Calculated properties

Within PBEsol+D3, HgGeF6 [R-3, no. 148] (remark: without LO-TO splitting) is found to have a highest phonon wavenumber at q = 0 (without LO–TO splitting) of 587 cm^-1.

Within rigid-ion Morse (force field), zinc metasilicate (ZnSiO3) [C2/m, no. 12] (remark: doubtful: it relaxed to a cell whose proportions differ from the given one's by over 8%; without LO-TO splitting) is found to have a highest phonon wavenumber at q = 0 (without LO–TO splitting) of 967 cm^-1.

Mo5Ti3 [Cmmm, no. 65] was studied in EAM (force field) (remark: without LO-TO splitting), where its highest phonon wavenumber at q = 0 (without LO–TO splitting) equals 304 cm^-1.

HgPb3SeTe3 [Amm2, no. 38] was studied in HISS (remark: without LO-TO splitting), where its highest phonon wavenumber at q = 0 (without LO–TO splitting) equals 145 cm^-1.

kesterite-type copper zinc germanium sulfide ((100) biaxial strain, ε = +1%) was studied in PET-OMAD-S+D3(BJ) (machine-learned potential) (remark: without LO-TO splitting), where its highest phonon wavenumber at q = 0 (without LO–TO splitting) equals 373 cm^-1.

Within MACE-MPA-0 (machine-learned potential), Sr2NbO4 [I4/mmm] (+1% uniaxial strain along [110]) (remark: without LO-TO splitting) is found to have a highest phonon wavenumber at q = 0 (without LO–TO splitting) of 551 cm^-1.

Ge7Si [Cm] was studied in DFT-PBEsol (remark: without LO-TO splitting), where its highest phonon wavenumber at q = 0 (without LO–TO splitting) equals 383 cm^-1.

Within DFT-HSE06, Ru2Sc3Mg [P4/mmm, no. 123] (remark: without LO-TO splitting) is found to have a highest phonon wavenumber at q = 0 (without LO–TO splitting) of 328 cm^-1.